DFT results

ωB97X-D3(BJ) predicts that gaseous Y(NHMe)3⁻ (doublet, anion of: tris(methylamido)yttrium) has a Hirshfeld charge on Y of 0.17 e, a Hirshfeld charge on each methylamido ligand of -0.39 e, a Hirshfeld spin density on Y of 0.90 and a Hirshfeld spin population on each methylamido ligand of 0.04.